Simulation summary

hybrid DFT (HSE06) predicts that LiBi2NbO6 (P21/c) has a mean distance d_avg of the 8 nearest atoms from the Bi site of 2.539 Å.